Computed values

| formula | symmetry | case | theory | remark | result |
|---|---|---|---|---|---|
| Fe$_3$Ni$_2$ | #123 | point defect $\mathrm{Co_{Fe}}$ (site 3 of 4), 16.7% Co | PBEsol | - | electronic DOS in a window of about ±0.4 eV centered on the Fermi energy 0.959 states/eV per atom; DOS spin polarization near E$_F$ -28.32 %; net spin magnetization integrated over the cell 16.36 μB; largest atomic spin magnetic moment 2.504 μB |
| PdTeSe | P3m1 | - | rSCAN | - | electronic DOS in a window of about ±0.4 eV centered on the Fermi energy 0.450 states/eV per atom |
| CoO$_4$SrY | #107 | - | PBE | - | electronic DOS in a window of about ±0.4 eV centered on the Fermi energy 0.282 states/eV per atom |
| Ge$_4$Ir$_3$La$_2$Mn$_3$ | #10 | - | WC | - | electronic DOS in a window of about ±0.4 eV centered on the Fermi energy 0.633 states/eV per atom; DOS spin polarization near E$_F$ -43.57 %; largest atomic spin magnetic moment 2.521 μB |
| PtSTe | #8 | point defect $\mathrm{As_{Te}}$ (site 2 of 3), 1 in 12 | PBE | - | electronic DOS in a window of about ±0.4 eV centered on the Fermi energy 0.259 states/eV per atom |
| C$_2$Zr$_3$ | #167 | point defect $\mathrm{C_{i}}^{×}$, 30-atom cell | LDA | - | electronic DOS in a window of about ±0.4 eV centered on the Fermi energy 0.519 states/eV per atom |
| C$_3$Nb$_4$Si MAX phase | - | point defect $\mathrm{Sb_{Si}}$, 25% Sb | LDA | - | electronic DOS in a window of about ±0.4 eV centered on the Fermi energy 0.437 states/eV per atom |
| Co$_2$GePtSi$_2$Ti$_3$ | #38 | - | WC | - | electronic DOS in a window of about ±0.4 eV centered on the Fermi energy 0.753 states/eV per atom |
| AgScSn | #157 | - | LDA | - | electronic DOS in a window of about ±0.4 eV centered on the Fermi energy 0.321 states/eV per atom |
| ordered Ga$_{0.125}$Al$_{0.875}$ | #65 | point defect $\mathrm{V_{Al}}^{×}$ (next to 11 Al and 1 Ga), 32-atom cell | LDA | - | electronic DOS in a window of about ±0.4 eV centered on the Fermi energy 0.409 states/eV per atom |
| ordered Sn$_{0.5625}$Si$_{0.4375}$ | #35 | - | revPBE | - | electronic DOS in a window of about ±0.4 eV centered on the Fermi energy 0.069 states/eV per atom |
| CGeSi$_2$ | #115 | - | MS2 | - | electronic DOS in a window of about ±0.4 eV centered on the Fermi energy 0.123 states/eV per atom |
| Ag$_6$InSn | #123 | point defect $\mathrm{V_{In}}^{×}$, 32-atom cell | LDA | doubtful | electronic DOS in a window of about ±0.4 eV centered on the Fermi energy 0.285 states/eV per atom |
| HfTaV$_4$ | #166 | - | PBEsol | doubtful | electronic DOS in a window of about ±0.4 eV centered on the Fermi energy 1.454 states/eV per atom |
| La2CuO4 | Cmce | N substituting for O (6-fold site), 12.5% N | r2SCAN | - | electronic DOS in a window of about ±0.4 eV centered on the Fermi energy 0.225 states/eV per atom |
| ordered Ta$_{0.5}$Nb$_{0.5}$C | #156 | point defect $\mathrm{V_{Ta}}^{×}$, 36-atom cell | PBE | - | electronic DOS in a window of about ±0.4 eV centered on the Fermi energy 0.586 states/eV per atom |
| CoFe$_3$MnNi$_{11}$ | #123 | - | PBEsol | - | electronic DOS in a window of about ±0.4 eV centered on the Fermi energy 0.909 states/eV per atom; DOS spin polarization near E$_F$ -33.46 %; largest atomic spin magnetic moment 2.860 μB |
| CuMg | #221 | point defect $\mathrm{Al_{Mg}}$, 1 in 16 | PBEsol | - | electronic DOS in a window of about ±0.4 eV centered on the Fermi energy 0.293 states/eV per atom |
| N$_5$Sc$_4$Y | #139 | point defect $\mathrm{Cd_{Y}}$, 1 in 5 | PBEsol | - | electronic DOS in a window of about ±0.4 eV centered on the Fermi energy 0.117 states/eV per atom |
| Al$_2$NbRu | #119 | point defect $\mathrm{Ag_{Ru}}$, 1 in 8 | PBEsol | - | electronic DOS in a window of about ±0.4 eV centered on the Fermi energy 0.565 states/eV per atom |
| CHf$_2$Sn MAX phase | - | point defect $\mathrm{B_{C}}$, 1 in 8 | AM05 | - | electronic DOS in a window of about ±0.4 eV centered on the Fermi energy 0.342 states/eV per atom |
| CsCl-type GaNi | - | point defect $\mathrm{V_{Ga}}^{×}$, 32-atom cell | BLYP | - | electronic DOS in a window of about ±0.4 eV centered on the Fermi energy 0.506 states/eV per atom |
| NbWMo2S8 | Pmm2 | Sb substituting for Mo (site 1 of 2), 1 in 4 | rev-vdW-DF2 | - | electronic DOS in a window of about ±0.4 eV centered on the Fermi energy 0.209 states/eV per atom |
| CCa$_2$P$_2$Sc$_2$ | #187 | point defect $\mathrm{Ge_{P}}$, 25% Ge | SCAN | - | electronic DOS in a window of about ±0.4 eV centered on the Fermi energy 0.205 states/eV per atom |
| In2NAs | R3m | C substituting for N, under -2% of biaxial strain in the (0001) plane (on the ordered crystal's own axes), 1 in 7 | PBE | - | electronic DOS in a window of about ±0.4 eV centered on the Fermi energy 0.190 states/eV per atom |
| Au$_2$Na | #227 | - | PBE | - | electronic DOS in a window of about ±0.4 eV centered on the Fermi energy 0.255 states/eV per atom |
| Ag$_4$BiIn$_7$ | #38 | point defect $\mathrm{Cd_{In}}$ (site 2 of 5), 14.3% Cd | PBEsol | doubtful | electronic DOS in a window of about ±0.4 eV centered on the Fermi energy 0.358 states/eV per atom |
| Ta2VC3 | C2/c | - | r²SCAN+rVV10 | - | electronic DOS in a window of about ±0.4 eV centered on the Fermi energy 0.420 states/eV per atom |
| RuNi6Al7 | P4/mmm | Fe substituting for Ni (site 1 of 3), 16.7% Fe | revPBE | - | electronic DOS in a window of about ±0.4 eV centered on the Fermi energy 0.530 states/eV per atom |
| rock-salt NZr | - | point defect $\mathrm{P_{N}}$, 25% P | PBEsol | - | electronic DOS in a window of about ±0.4 eV centered on the Fermi energy 0.379 states/eV per atom |
| Au$_2$PPbSb | #38 | - | r2SCAN | - | electronic DOS in a window of about ±0.4 eV centered on the Fermi energy 0.347 states/eV per atom |
| D019 Ir$_3$W | - | point defect $\mathrm{Re_{W}}$, 1 in 6 | PBEsol | - | electronic DOS in a window of about ±0.4 eV centered on the Fermi energy 0.610 states/eV per atom |